First-principles data

Within r2SCAN+rVV10 shifted to the HSE06 gap, PbBiBS4 [P21] is found to have a static index of refraction (electronic only) of 2.81, a high-frequency dielectric constant of 7.91, an index of refraction at 589 nm of 3.10, a Δn (long-wavelength limit) of 0.338, a Δn at 589 nm of 0.498 and an Abbe number V$_d$ of 7.4.
YAgTeSe [Cmm2] was studied in r2SCAN+rVV10 shifted to the HSE06 gap, where its static index of refraction (electronic only) equals 2.95, its high-frequency dielectric constant equals 8.70, its index of refraction at 589 nm equals 3.49, its Δn (long-wavelength limit) equals 0.078, its Δn at 589 nm equals 0.180 and its direct-transition absorption onset at α = 1 × 10⁴ cm⁻¹ equals 1.90 eV.
Within r2SCAN+rVV10 shifted to the HSE06 gap, Rb2LiLuSb2 [Ibam] is found to have a static index of refraction (electronic only) of 2.52, a high-frequency dielectric constant of 6.37, an index of refraction at 589 nm of 2.99, a Δn (long-wavelength limit) of 0.160, a Δn at 589 nm of 0.419 and a direct-transition absorption onset at α = 1 × 10⁴ cm⁻¹ of 2.33 eV.
CrAcSrO$_4$ [#107] was studied in r2SCAN+U shifted to the HSE06 gap, where its static index of refraction (electronic only) equals 2.05, its high-frequency dielectric constant equals 4.21, its index of refraction at 589 nm equals 2.10, its Δn (long-wavelength limit) equals 0.027, its Δn at 589 nm equals 0.029 and its Abbe number V$_d$ equals 34.
Rh$_3$Fr$_2$Se$_4$ [#69] was studied in r2SCAN+rVV10 shifted to the HSE06 gap, where its static index of refraction (electronic only) equals 2.78, its high-frequency dielectric constant equals 7.73, its index of refraction at 589 nm equals 3.51, its Δn (long-wavelength limit) equals 0.324, its Δn at 589 nm equals 1.109 and its direct-transition absorption onset at α = 1 × 10⁴ cm⁻¹ equals 1.72 eV.
Within r2SCAN shifted to the HSE06 gap, PuYCs$_2$O$_6$ [#225] is found to have a static index of refraction (electronic only) of 2.22, a high-frequency dielectric constant of 4.94, an index of refraction at 589 nm of 2.39, an Abbe number V$_d$ of 7.2, a direct-transition absorption onset at α = 1 × 10⁴ cm⁻¹ of 2.92 eV and a calculated absorption edge offset above E$_g$ of 0.02 eV.
RbNbOCl4 [C2] was studied in r2SCAN+rVV10 shifted to the HSE06 gap, where its static index of refraction (electronic only) equals 1.93, its high-frequency dielectric constant equals 3.73, its index of refraction at 589 nm equals 2.00, its Δn (long-wavelength limit) equals 0.105, its Δn at 589 nm equals 0.143 and its Abbe number V$_d$ equals 17.
CrIn$_3$Cl$_6$ [#167] was studied in r2SCAN+U+rVV10 shifted to the HSE06 gap, where its static index of refraction (electronic only) equals 2.21, its high-frequency dielectric constant equals 4.87, its index of refraction at 589 nm equals 2.49, its Δn (long-wavelength limit) equals 0.062, its Δn at 589 nm equals 0.068 and its direct-transition absorption onset at α = 1 × 10⁴ cm⁻¹ equals 2.38 eV.
Ba$_2$PoF$_8$ [#44] was studied in r2SCAN shifted to the HSE06 gap, where its static index of refraction (electronic only) equals 1.68, its high-frequency dielectric constant equals 2.82, its index of refraction at 589 nm equals 1.70, its Δn (long-wavelength limit) equals 0.061, its Δn at 589 nm equals 0.064 and its Abbe number V$_d$ equals 54.
Na$_2$ICl [#166] was studied in r2SCAN+rVV10 shifted to the HSE06 gap, where its static index of refraction (electronic only) equals 1.75, its high-frequency dielectric constant equals 3.06, its index of refraction at 589 nm equals 1.78, its Δn (long-wavelength limit) equals 0.001, its Δn at 589 nm equals 0.001 and its Abbe number V$_d$ equals 31.
Within r2SCAN shifted to the HSE06 gap, FrLiCm$_2$O$_4$ [#63] is found to have a static index of refraction (electronic only) of 2.04, a high-frequency dielectric constant of 4.15, an index of refraction at 589 nm of 2.09, a Δn (long-wavelength limit) of 0.048, a Δn at 589 nm of 0.055 and an Abbe number V$_d$ of 29.
Within r2SCAN+rVV10 shifted to the HSE06 gap, Sn3Sb4 [P-43m] is found to have a static index of refraction (electronic only) of 4.51, a high-frequency dielectric constant of 20.3, an index of refraction at 589 nm of 4.88, a direct-transition absorption onset at α = 1 × 10⁴ cm⁻¹ of 0.59 eV, a calculated absorption edge offset above E$_g$ of 0.25 eV and a direct-transition absorption onset at α = 10 × 10⁴ cm⁻¹ of 1.31 eV.
Within r2SCAN+rVV10 shifted to the HSE06 gap, C$_8$H$_{14}$N$_4$O$_4$ [#2] is found to have a static index of refraction (electronic only) of 1.70, a high-frequency dielectric constant of 2.88, an index of refraction at 589 nm of 1.74, a Δn (long-wavelength limit) of 0.368, a Δn at 589 nm of 0.437 and an Abbe number V$_d$ of 20.
Within r2SCAN+rVV10 shifted to the HSE06 gap, C4H6CuN3 [I-42d] is found to have a static index of refraction (electronic only) of 1.82, a high-frequency dielectric constant of 3.30, an index of refraction at 589 nm of 1.86, a Δn (long-wavelength limit) of 0.053, a Δn at 589 nm of 0.066 and an Abbe number V$_d$ of 23.
C$_{16}$H$_{10}$Br$_2$F$_4$N$_2$ [#2] was studied in r2SCAN+rVV10 shifted to the HSE06 gap, where its static index of refraction (electronic only) equals 1.78, its high-frequency dielectric constant equals 3.18, its index of refraction at 589 nm equals 1.84, its Δn (long-wavelength limit) equals 0.341, its Δn at 589 nm equals 0.388 and its Abbe number V$_d$ equals 21.
C$_{13}$H$_{16}$O [#9] was studied in r2SCAN+rVV10 shifted to the HSE06 gap, where its static index of refraction (electronic only) equals 1.72, its high-frequency dielectric constant equals 2.97, its index of refraction at 589 nm equals 1.76, its Δn (long-wavelength limit) equals 0.075, its Δn at 589 nm equals 0.085 and its Abbe number V$_d$ equals 32.
Within r2SCAN+rVV10 shifted to the HSE06 gap, C$_{20}$H$_{11}$Br$_2$NO$_2$ [#2] is found to have a static index of refraction (electronic only) of 1.95, a high-frequency dielectric constant of 3.79, an index of refraction at 589 nm of 2.09, a Δn (long-wavelength limit) of 0.571, a Δn at 589 nm of 0.719 and a direct-transition absorption onset at α = 1 × 10⁴ cm⁻¹ of 2.58 eV.
Within r2SCAN+U+rVV10 shifted to the HSE06 gap, CrHgCl$_2$ [#12] is found to have a static index of refraction (electronic only) of 2.23, a high-frequency dielectric constant of 4.95, an index of refraction at 589 nm of 2.38, a Δn (long-wavelength limit) of 0.378, a Δn at 589 nm of 0.551 and an Abbe number V$_d$ of 9.2.
In$_2$BaBr$_6$ [#146] was studied in r2SCAN+rVV10 shifted to the HSE06 gap, where its static index of refraction (electronic only) equals 2.06, its high-frequency dielectric constant equals 4.23, its index of refraction at 589 nm equals 2.13, its Δn (long-wavelength limit) equals 0.013, its Δn at 589 nm equals 0.010 and its Abbe number V$_d$ equals 18.
RbAmI6 [P-1] was studied in r2SCAN+rVV10 shifted to the HSE06 gap, where its static index of refraction (electronic only) equals 2.76, its high-frequency dielectric constant equals 7.63, its index of refraction at 589 nm equals 2.83, its Δn (long-wavelength limit) equals 1.737, its Δn at 589 nm equals 2.189 and its direct-transition absorption onset at α = 1 × 10⁴ cm⁻¹ equals 1.17 eV.
Within r2SCAN shifted to the HSE06 gap, TcAgLiF$_6$ [#163] is found to have a static index of refraction (electronic only) of 1.62, a high-frequency dielectric constant of 2.64, an index of refraction at 589 nm of 1.65, a Δn (long-wavelength limit) of 0.000, a Δn at 589 nm of 0.005 and an Abbe number V$_d$ of 28.
SnSc$_2$Te$_4$ [#12] was studied in r2SCAN+rVV10 shifted to the HSE06 gap, where its static index of refraction (electronic only) equals 3.56, its high-frequency dielectric constant equals 12.7, its index of refraction at 589 nm equals 4.64, its Δn (long-wavelength limit) equals 0.201, its Δn at 589 nm equals 0.927 and its direct-transition absorption onset at α = 1 × 10⁴ cm⁻¹ equals 1.06 eV.
DyPmTl$_2$S$_4$ [#10] was studied in r2SCAN+rVV10 shifted to the HSE06 gap, where its static index of refraction (electronic only) equals 2.59, its high-frequency dielectric constant equals 6.68, its index of refraction at 589 nm equals 2.77, its Δn (long-wavelength limit) equals 0.059, its Δn at 589 nm equals 0.075 and its direct-transition absorption onset at α = 1 × 10⁴ cm⁻¹ equals 3.09 eV.
C20H18CdN2O10 [P-1] was studied in r2SCAN+rVV10 shifted to the HSE06 gap, where its static index of refraction (electronic only) equals 1.77, its high-frequency dielectric constant equals 3.14, its index of refraction at 589 nm equals 1.82, its Δn (long-wavelength limit) equals 0.259, its Δn at 589 nm equals 0.283 and its Abbe number V$_d$ equals 20.
Ag$_2$CaSrSb$_2$ [#164] was studied in r2SCAN+rVV10 shifted to the HSE06 gap, where its static index of refraction (electronic only) equals 3.55, its high-frequency dielectric constant equals 12.6, its index of refraction at 589 nm equals 4.67, its Δn (long-wavelength limit) equals 0.411, its Δn at 589 nm equals 0.113 and its direct-transition absorption onset at α = 1 × 10⁴ cm⁻¹ equals 1.09 eV.
Within r2SCAN shifted to the HSE06 gap + SOC, Bi$_2$O$_2$S [#164] is found to have a static index of refraction (electronic only) of 3.18, a high-frequency dielectric constant of 10.1, an index of refraction at 589 nm of 3.80, a Δn (long-wavelength limit) of 0.048, a Δn at 589 nm of 0.014 and a direct-transition absorption onset at α = 1 × 10⁴ cm⁻¹ of 2.12 eV.
Within r2SCAN shifted to the HSE06 gap, PbCa$_3$H$_2$ [#63] is found to have a static index of refraction (electronic only) of 3.53, a high-frequency dielectric constant of 12.5, an index of refraction at 589 nm of 3.19, a Δn (long-wavelength limit) of 0.302, a Δn at 589 nm of 0.069 and a direct-transition absorption onset at α = 1 × 10⁴ cm⁻¹ of 1.19 eV.
KTl(SeH)2 [I4/m] was studied in r2SCAN shifted to the HSE06 gap, where its static index of refraction (electronic only) equals 2.31, its high-frequency dielectric constant equals 5.34, its index of refraction at 589 nm equals 2.51, its Δn (long-wavelength limit) equals 0.090, its Δn at 589 nm equals 0.097 and its direct-transition absorption onset at α = 1 × 10⁴ cm⁻¹ equals 2.83 eV.
Within r2SCAN shifted to the HSE06 gap, InScMnS$_3$ [#63] is found to have a static index of refraction (electronic only) of 2.82, a high-frequency dielectric constant of 7.96, an index of refraction at 589 nm of 3.26, a Δn (long-wavelength limit) of 0.032, a Δn at 589 nm of 0.093 and a direct-transition absorption onset at α = 1 × 10⁴ cm⁻¹ of 2.24 eV.
C$_9$H$_6$O$_8$Pb$_2$ [#2] was studied in r2SCAN+rVV10 shifted to the HSE06 gap, where its static index of refraction (electronic only) equals 1.92, its high-frequency dielectric constant equals 3.67, its index of refraction at 589 nm equals 1.97, its Δn (long-wavelength limit) equals 0.256, its Δn at 589 nm equals 0.286 and its Abbe number V$_d$ equals 23.
Within r2SCAN+rVV10 shifted to the HSE06 gap, C$_{12}$H$_{16}$FeN$_6$O$_2$S$_2$ [#2] is found to have a static index of refraction (electronic only) of 1.90, a high-frequency dielectric constant of 3.61, an index of refraction at 589 nm of 2.02, a Δn (long-wavelength limit) of 0.290, a Δn at 589 nm of 0.461 and a direct-transition absorption onset at α = 1 × 10⁴ cm⁻¹ of 2.59 eV.
PuNaF$_5$ [#2] was studied in r2SCAN shifted to the HSE06 gap, where its static index of refraction (electronic only) equals 1.56, its high-frequency dielectric constant equals 2.44, its index of refraction at 589 nm equals 1.58, its Δn (long-wavelength limit) equals 0.043, its Δn at 589 nm equals 0.043 and its Abbe number V$_d$ equals 46.